Calculated properties

Q: What does PBE give for a KO₄Cl(001) slab (Pnma) (7.3 Å film)?
A: The conduction band minimum below the vacuum level is 1.38 eV.

In the lab, SiO2 (amorphous) shows an electron affinity of 0.9 eV (300 K, approximate).
Task: estimate the rev-vdW-DF2 result for a SiO₂(110) slab (C222₁) (4.3 Å film).
Answer: conduction band minimum below the vacuum level 3.03 eV

Task: estimate the PBEsol+D3(BJ) result for an alpha-AlH₃(112̄0) slab (9.0 Å film).
Answer: conduction band minimum below the vacuum level 4.65 eV

Q: What does r2SCAN+D3(BJ) give for a sheet of Ga2SeS (P63mc) (4 layers) (remark: doubtful)?
A: The conduction band minimum below the vacuum level is 4.60 eV.

When GaN (P63mc) is measured, the electron affinity is 4.1 eV.
Task: estimate the WC result for the (110) surface of zinc-blende GaN (F-43m) (8.0 Å film).
Answer: conduction band minimum below the vacuum level 4.36 eV

Task: estimate the HSE06 result for a sheet of WSeTe.
Answer: conduction band minimum below the vacuum level 3.43 eV

Q: What does PBEsol give for a sheet of WSSe (R3m) (1 layer) (remark: doubtful)?
A: The conduction band minimum below the vacuum level is 4.01 eV.

Task: estimate the PBE result for the (100) surface of Li2GeO3 (Cmc21) (14.4 Å film).
Answer: conduction band minimum below the vacuum level 2.35 eV

Q: What does PBE give for the (11-20) surface of Y2ScAlN4 (R3m) (4.9 Å film)?
A: The conduction band minimum below the vacuum level is 2.90 eV.

Q: What does revPBE give for the (010) surface of Na3PN2O6 (Imm2) (10.5 Å film)?
A: The conduction band minimum below the vacuum level is 2.56 eV.

Q: What does PBEsol give for a 2D slab of Ge₂Al₂S₅ (P3̄m1) (1 layer)?
A: The conduction band minimum below the vacuum level is 5.33 eV.

Q: What does LAK give for a MgSnN₂(112̄0) slab (P3m1) (6.8 Å film)?
A: The conduction band minimum below the vacuum level is 4.57 eV.

Q: What does revPBE give for an orthorhombic SrF₂(001) slab (14.8 Å film)?
A: The conduction band minimum below the vacuum level is 1.01 eV.

Q: What does HSE06 give for the (010) surface of InAl3AsBi3 (Cm) (4.4 Å film)?
A: The conduction band minimum below the vacuum level is 3.32 eV.

Q: What does LDA give for a 2D slab of BiIr₂NbS₈ (Pmn2₁) (1 layer) (remark: doubtful)?
A: The conduction band minimum below the vacuum level is 5.85 eV.

Q: What does optB88-vdW give for an ordered InBr₀.₅I₀.₅(010) slab (Amm2) (11.6 Å film)?
A: The conduction band minimum below the vacuum level is 3.48 eV.